At the r2SCAN+rVV10 level, Tl<sub>3</sub>DySb<sub>2</sub>S<sub>6</sub> [C2/m] shows a number of electrons in occupied 5p states per Sb atom of 2.2, a number of electrons in occupied 3p states per S atom of 4.6 and a band center ε_3p − E<sub>VBM</sub> of occupied S states of -2.59 eV.
At the r2SCAN level, Ca<sub>2</sub>In<sub>2</sub>O<sub>5</sub> [Pnma] shows an elastic constant C<sub>11</sub> of 214 GPa, an elastic constant C<sub>12</sub> of 84.3 GPa, an elastic constant C<sub>13</sub> of 86.6 GPa, an elastic constant C<sub>22</sub> of 153 GPa, an elastic constant C<sub>23</sub> of 62.5 GPa and an elastic constant C<sub>33</sub> of 163 GPa.
According to r2SCAN, Ba2MgAl3Sn4 [P-4m2] has a maximum ρλ over the transport axes of 255 ×10⁻¹⁶ Ω m².
At the r2SCAN level, Ti3PO2 [P-3m1] shows a Re ε<sub>r</sub> at 633 nm wavelength of -12 and an imaginary part of the dielectric constant at a wavelength of 633 nm of 16.
At the r2SCAN level, MnPdSi [Pnma] shows a g(E<sub>F</sub>) of 0.32 per eV per atom.
According to r2SCAN, Cs3ErF6 [C2/m, no. 12] has a hole effective mass along a direction 17° from [101] of 4.2 m₀, a hole effective mass along a direction 16° from [10−1] of 12 m₀ and a hole effective mass along b of 14 m₀.
According to r2SCAN, La<sub>2</sub>PdPt<sub>4</sub>Si<sub>3</sub> [P-4m2] has a ΔH<sub>f</sub> of -1.06 eV per atom.
At the r2SCAN level, NbPd<sub>2</sub>Au [Pmmn] shows a cell volume per atom of 15.9 Å³ per atom.
According to r2SCAN, Ba2Ge5N8 [Pmn21] has an energy spacing of the two uppermost valence bands of 0.00 eV.
At the r2SCAN+rVV10 shifted to the HSE06 gap level, KNaPuSe3 [P21/m] shows a n(0) of 2.70, a high-frequency dielectric constant ε<sub>∞</sub> of 7.31, an index of refraction n for 589 nm light of 2.03, a birefringence in the long-wavelength limit of 0.695, a birefringence Δn at 589 nm of 0.646 and a threshold energy for direct absorption of 1 per micrometer of 1.23 eV.
At the r2SCAN+rVV10 level, TbAg(C2O4)(SO4)·H2O [C2/m] shows a m*<sub>DOS</sub> (electrons) of 9.8 m₀, a N<sub>C</sub> (300 K) of 7.7e+20 cm^-3, a gap to the next-higher conduction band of 0.04 eV, a valence-band hole effective mass of 3.1 m₀, a m<sub>dh</sub>* of 6.3 m₀ and an effective density of states in the valence band at room temperature of 3.9e+20 cm^-3.
At the r2SCAN level, TmPdSn [Pnma] shows an EFG tensor eigenvalue V<sub>zz</sub> for Pd of 4.73 ×10²¹ V/m², an asymmetry parameter of the electric field gradient at Pd of 0.21, an absolute value of the nuclear quadrupole coupling constant of palladium of 75.5 MHz, a highest NQR transition frequency for Pd of 22.5 MHz, an EFG tensor eigenvalue V<sub>zz</sub> for Sn of 12.1 ×10²¹ V/m² and an asymmetry parameter of the electric field gradient at Sn of 0.03.
According to r2SCAN, Ti<sub>3</sub>AlO [Pm-3m] has a number of electrons in occupied 3d states per Ti atom of 2.9, a Ti 3d-band center vs. E<sub>F</sub> (occupied states) of -1.81 eV, a number of electrons in occupied 3p states per Al atom of 2.6, an Al 3p-band center vs. E<sub>F</sub> (occupied states) of -2.72 eV, a number of electrons in occupied 2p states per O atom of 4.9 and an O 2p-band center vs. E<sub>F</sub> (occupied states) of -7.88 eV.
According to r2SCAN, YbHfP2 [R-3m] has a Re ε<sub>r</sub> at 633 nm wavelength of 6.0 and an imaginary part of the dielectric constant at a wavelength of 633 nm of 11.
At the r2SCAN level, Tb<sub>4</sub>Rh<sub>7</sub>Sb<sub>6</sub> [Im-3m] (remark: metallic, and in good metals electrons carry most of the heat) shows a κ<sub>el</sub> at room temperature from the Wiedemann–Franz relation of 8.4 W/(m·K), a K/G of 2.19, a longitudinal sound velocity v<sub>L</sub> of 4.53 km/s, a v<sub>t</sub> of 2.41 km/s, an average sound velocity of 2.69 km/s, a T<sub>Debye</sub> of 297 K and a κ<sub>min</sub> of 0.71 W/(m·K).
According to r2SCAN+U, HgMn<sub>4</sub>Cl<sub>8</sub> [C2/m] has a m*<sub>DOS</sub> (electrons) of 5.4 m₀, a N<sub>C</sub> (300 K) of 3.2e+20 cm^-3, a splitting between the lowest CB and the next like-spin CB of 0.16 eV, an energy distance to the bottom of the conduction band of opposite spin of 0.01 eV, a valence-band hole effective mass of 1.4 m₀ and a m<sub>dh</sub>* of 5.3 m₀.
At the r2SCAN+U+rVV10 shifted to the HSE06 gap level, alpha-VO(SO<sub>4</sub>) shows a n(0) of 1.87, a high-frequency dielectric constant ε<sub>∞</sub> of 3.49, an index of refraction n for 589 nm light of 1.90, a birefringence in the long-wavelength limit of 0.206, a birefringence Δn at 589 nm of 0.219 and an Abbe coefficient of 37. Measurements on VO(SO4) (phase not stated) find a refractive index of 1.778 (at 589 nm, middle principal value).
According to r2SCAN, Ti<sub>4</sub>SnO<sub>10</sub> [P-1] has an energy spacing of the two uppermost valence bands of 0.03 eV.
At the HSE06 level, Cs3Pb2Br9 [P-3m1] shows a calculated fundamental gap including spin–orbit effects of 0.00 eV.
According to r2SCAN, La<sub>2</sub>ScRh<sub>4</sub>P<sub>3</sub> [P-4m2] has a plasma frequency ω<sub>p</sub> of 2.09 eV, a root mean square (RMS) electron velocity on the Fermi surface of 2.18 ×10⁵ m/s, a λ × ρ<sub>0</sub> of 27.1 ×10⁻¹⁶ Ω m², a plasma frequency along the direction where it is lowest of 1.53 eV, a maximum Drude plasma frequency of 2.32 eV and a ρλ along the most favorable axis of 22.3 ×10⁻¹⁶ Ω m².
According to r2SCAN+U+rVV10, NiTeF<sub>2</sub> [R-3m] has a reflectance at 450 nm of 53 %, a reflectance at 550 nm of 33 %, a reflectance at 633 nm of 65 % and a reflectance at 650 nm of 66 %.
At the r2SCAN level, CaRh<sub>2</sub>GaGe [I4mm] shows an absorptive part of the interband relative permittivity at 0.5 eV of 37, an absorptive part of the interband relative permittivity at 0.75 eV of 19, an absorptive part of the interband relative permittivity at 1 eV of 14, an absorptive part of the interband relative permittivity at 1.25 eV of 16, an absorptive part of the interband relative permittivity at 1.5 eV of 25 and an absorptive part of the interband relative permittivity at 2 eV of 17.
At the r2SCAN+U level, BiNi<sub>4</sub>O<sub>8</sub> [R-3] shows an elastic constant C<sub>11</sub> of 241 GPa, an elastic constant C<sub>12</sub> of 88.2 GPa, an elastic constant C<sub>13</sub> of 66.7 GPa, an elastic constant C<sub>33</sub> of 196 GPa, an elastic constant C<sub>44</sub> of 63.7 GPa and an elastic constant C<sub>14</sub> of -0.3 GPa.
According to r2SCAN+rVV10, Ca<sub>3</sub>In<sub>2</sub>As<sub>4</sub> [C2/c] has a band center ε_4p − E<sub>VBM</sub> of occupied As states of -2.32 eV.
According to r2SCAN, Li2RhAl [F-43m] has a g(E<sub>F</sub>) of 0.31 per eV per atom.
At the r2SCAN level, AgCu<sub>2</sub>InF<sub>8</sub> [I-4] shows a volume magnetization μ<sub>0M</sub> of 0.16 T.
According to r2SCAN, KBa<sub>4</sub>B<sub>3</sub>N<sub>6</sub> [Im-3m] has a m*<sub>DOS</sub> (electrons) of 0.42 m₀, a N<sub>C</sub> (300 K) of 6.9e+18 cm^-3, a gap to the next-higher conduction band of 0.07 eV, a valence-band hole effective mass of 1.2 m₀, a m<sub>dh</sub>* of 3.3 m₀ and an effective density of states in the valence band at room temperature of 1.5e+20 cm^-3.
According to r2SCAN+U, KFe<sub>2</sub>(HSeO<sub>3</sub>)(SeO<sub>3</sub>)<sub>3</sub> [P2] has an E_above_hull of 0.0 meV/atom and a crystal density of 3.90 g/cm3.
According to r2SCAN, C16H14N2O4Pb [C2/c] has a r²SCAN energy gap without spin-orbit interaction of 2.31 eV.
At the r2SCAN level, NaCd<sub>2</sub>Zn<sub>2</sub>P<sub>3</sub> [R-3m] shows a m*<sub>DOS</sub> (electrons) of 0.90 m₀, a N<sub>C</sub> (300 K) of 2.2e+19 cm^-3, a gap to the next-higher conduction band of 0.68 eV, a valence-band hole effective mass of 0.61 m₀, a m<sub>dh</sub>* of 1.7 m₀ and an effective density of states in the valence band at room temperature of 5.4e+19 cm^-3.
At the r2SCAN level, La<sub>3</sub>YMg<sub>4</sub> [P4/mmm] shows an absorptive part of the interband relative permittivity at 3 eV of 9.6 and an absorptive part of the interband relative permittivity at 5 eV of 4.4.
According to r2SCAN, La3Co2Sn4 [C2/m] has a slope of ln(magnetic moment) vs. ln(volume) of 0.65 and a bulk modulus (K) of 65.6 GPa.